Computed values

- Sc6Ni2Rh (Immm), (011) surface, no spin: DFT-r2SCAN surface formation energy 1.49 J m⁻²
- HgCu2GeSe2S2 (#42): DFT-r2SCAN formation enthalpy -0.33 eV per atom
- rock-salt calcium telluride: r2SCAN+rVV10 modulus of rigidity (G) 27 GPa, E-modulus 68 GPa
- bismuth iridium oxide (BiIrO4) (#15): DFT-r2SCAN largest site-resolved magnetic moment 0.53 μB, μ_0M_s 0.00 T, absolute DOS spin polarization at EF 0.00 %, lowest energy among non-FM spin configurations, referenced to FM -10 meV per magnetic atom
- Bi2Te3-type In2Te3 (R-3m): r2SCAN+rVV10 formation enthalpy -0.37 eV per atom; vs expt.: In2Te3 (F-43m): formation enthalpy = -45.8 kcal/mol (298 K)
- ZnFeO(PO4) (Cc), (20-1) surface: r2SCAN+U (remark: may be polar) surface formation energy 1.04 J m⁻²
- CaZn2N2 (P-3m1), (01-11) surface: DFT-r2SCAN surface formation energy 1.17 J m⁻²
- ordered ZnTe0.2Se0.8 (#160): r2SCAN+rVV10 volume 23.5 Å3/atom
- β-iron(II) molybdate: r2SCAN+U energy gain of the lowest magnetic state found (collinear or noncollinear) over the trial's own order 0.0 meV per magnetic atom, energy lowering due to spin noncollinearity with the structure frozen 0.0 meV per magnetic atom, noncollinear stabilization energy relative to the most stable collinear configuration 0.0 meV per magnetic atom, energy gain of noncoplanar order over the lowest coplanar or collinear state 0.0 meV per magnetic atom, EFM − E_min (minimum over collinear and non-collinear orders) 1.4 meV per magnetic atom, net magnetization after relaxing the spin orientations 0.00 T
- copper magnesium iron oxide (Cu3MgFe2O8) (#166): r2SCAN+U largest site-resolved magnetic moment 3.71 μB, μ_0M_s 0.41 T, absolute DOS spin polarization at EF 100 %, lowest energy among non-FM spin configurations, referenced to FM -180 meV per magnetic atom
- C36 Zn2Nb (#194): DFT-r2SCAN modulus of rigidity (G) 95 GPa, E-modulus 238 GPa
- antiperovskite AlCe3N: DFT-r2SCAN density ρ 6.39 g/cm³, ΔE vs. competing phases -25 meV atom⁻¹, cohesive energy per atom 4.94 eV per atom, Fermi-level density of states 0.87 per eV per atom
- BaSrNBr (R-3m), (01-18) surface: r2SCAN+rVV10 surface formation energy 0.44 J m⁻²
- TlGe3SbTe5 (#160): DFT-HSE06 theoretical E_gap 0.58 eV
- strontium gallium oxide (Sr2Ga2O5) (#46): DFT-r2SCAN density ρ 5.49 g/cm³, ΔE vs. competing phases 25 meV atom⁻¹, cohesive energy per atom 5.18 eV per atom
- ditungsten trinitride (#194): DFT-r2SCAN density ρ 11.80 g/cm³, ΔE vs. competing phases 376 meV atom⁻¹, cohesive energy per atom 6.25 eV per atom, Fermi-level density of states 0.37 per eV per atom